DFT-PBE predicts that HfVRu2 (P4/mmm) has a crystal density of 11.65 g/cm^3, a ΔE vs. competing phases of 81 meV/atom, a cohesion energy of 6.74 eV per atom and a DOS at E_F of 1.15 per eV per atom.
DFT (r2SCAN) predicts that orthorhombic YTaB4 (Cmmm) has a crystal density of 7.91 g/cm^3, a ΔE vs. competing phases of 101 meV/atom, a cohesion energy of 6.83 eV per atom and a DOS at E_F of 0.13 per eV per atom.
DFT (r2SCAN) gives MoAlB4 (P6/mmm) a crystal density of 5.36 g/cm^3, a cohesion energy of 5.82 eV per atom and a DOS at E_F of 0.38 per eV per atom.
r2SCAN+rVV10 predicts that malayaite (CaSnSiO5) has a crystal density of 4.57 g/cm^3, a ΔE vs. competing phases of -7 meV/atom and a cohesion energy of 5.91 eV per atom. In the lab, it shows a density of 4.3 g/cm³ (malayaite).
DFT (r2SCAN) predicts that rhombohedral KBiS2 (R-3m) has a crystal density of 4.75 g/cm^3, a ΔE vs. competing phases of -68 meV/atom and a cohesion energy of 3.19 eV per atom.
DFT (r2SCAN) predicts that Pd5InAl (P4/mmm) has a crystal density of 9.95 g/cm^3, a ΔE vs. competing phases of 87 meV/atom, a cohesion energy of 4.34 eV per atom and a DOS at E_F of 0.31 per eV per atom.
DFT (r2SCAN) predicts that hexagonal NiGa (P6/mmm) has a crystal density of 7.69 g/cm^3, a ΔE vs. competing phases of -2 meV/atom, a cohesion energy of 4.15 eV per atom and a DOS at E_F of 0.36 per eV per atom.
r2SCAN+rVV10 gives monoclinic LiBiSn2Te4 (C2/m) a crystal density of 6.53 g/cm^3, a ΔE vs. competing phases of 14 meV/atom and a cohesion energy of 3.08 eV per atom.
DFT-PBEsol predicts that tetragonal TaVP (I4/mmm) has a crystal density of 10.62 g/cm^3 and a DOS at E_F of 0.59 per eV per atom.
r2SCAN+rVV10 gives tetragonal Cs3MgH5 (I4/mcm) a crystal density of 3.34 g/cm^3, a ΔE vs. competing phases of 1 meV/atom and a cohesion energy of 2.11 eV per atom.
DFT (r2SCAN) gives Mg3InAs3 (C2221) a crystal density of 3.88 g/cm^3, a ΔE vs. competing phases of 84 meV/atom and a cohesion energy of 2.90 eV per atom.
r2SCAN+rVV10 gives trigonal Bi2UO6 (P-3m1) a crystal density of 10.09 g/cm^3, a ΔE vs. competing phases of 7 meV/atom and a cohesion energy of 5.40 eV per atom.
DFT (r2SCAN) predicts that rhombohedral Nb2In7C (R-3m) has a crystal density of 7.62 g/cm^3 and a DOS at E_F of 0.375 per eV per atom.
DFT (r2SCAN) predicts that monoclinic NbAsP (C2/m) has a crystal density of 6.38 g/cm^3, a ΔE vs. competing phases of 63 meV/atom, a cohesion energy of 4.89 eV per atom and a DOS at E_F of 0.04 per eV per atom.
r2SCAN+rVV10 predicts that orthorhombic Pd2Hg (Pnma) has a crystal density of 14.01 g/cm^3, a cohesion energy of 3.44 eV per atom and a DOS at E_F of 0.27 per eV per atom.
DFT (r2SCAN) predicts that Mg3AuGa5 (P-62m) has a crystal density of 6.31 g/cm^3, a cohesion energy of 2.77 eV per atom and a DOS at E_F of 0.284 per eV per atom.
DFT (r2SCAN) predicts that rhombohedral SrSnN2 (R-3m) has a crystal density of 6.74 g/cm^3 and a cohesion energy of 4.07 eV per atom.
DFT (r2SCAN) gives rhombohedral LiTe3 (R-3m) (without spin polarization) a crystal density of 5.73 g/cm^3, a cohesion energy of 2.30 eV per atom and a DOS at E_F of 0.748 per eV per atom. In experiments on LiTe3 (trigonal, P-3c1), the density is 5.53 g/cm³ (X-ray density).
DFT (r2SCAN) gives tetragonal K2Mn2SbP (P4mm) a crystal density of 3.61 g/cm^3, a ΔE vs. competing phases of 31 meV/atom and a cohesion energy of 2.95 eV per atom.
DFT (r2SCAN) gives tetragonal Sn2PS (P4/mmm) a crystal density of 5.47 g/cm^3 and a DOS at E_F of 0.363 per eV per atom.
DFT (r2SCAN) predicts that tetragonal Rh4AgIn24Sn4 (P4/m) has a crystal density of 7.86 g/cm^3, a ΔE vs. competing phases of 10 meV/atom, a cohesion energy of 3.08 eV per atom and a DOS at E_F of 0.30 per eV per atom.
r2SCAN+rVV10 predicts that KMnSb (P4/nmm) has a crystal density of 4.13 g/cm^3, a ΔE vs. competing phases of -165 meV/atom and a cohesion energy of 2.94 eV per atom.
r2SCAN+rVV10 predicts that orthorhombic Ca2Zn (Pnma) has a crystal density of 2.50 g/cm^3 and a cohesion energy of 2.19 eV per atom.
DFT (r2SCAN) gives tetragonal Be4B (P4/nmm) a crystal density of 1.98 g/cm^3, a ΔE vs. competing phases of 16 meV/atom, a cohesion energy of 4.29 eV per atom and a DOS at E_F of 0.09 per eV per atom. When it is measured, the density is 1.94 g/cm³ (tetragonal, theoretical density).